{"formula": "PbCaTe₂", "sg": "No. 123", "case": "ion: Pb, by: vacancy, directions: 1", "xc": "a search for hops corrected in HSE06 (with a learned potential, which alone relaxed some or all structures)", "activation energy for lead migration by the vacancy mechanism along the most favourable path, calculated with HSE06 [eV]": 1.90}